With GGA-PBE, we obtain for a two-dimensional crystal of PbSnO₂ (lead tin oxide) (+0.5% uniaxial strain in its plane, at right angles to a shortest lattice vector) an a of 4.137 angstrom, a b of 7.434 angstrom, a ⟨dNN⟩ of 2.223 angstrom, a vertical distance between the top and bottom atoms of 2.462 angstrom, a minimum first-shell distance around Sn of 2.179 angstrom and a distance from tin to the furthest atom in its first coordination sphere of 2.293 angstrom.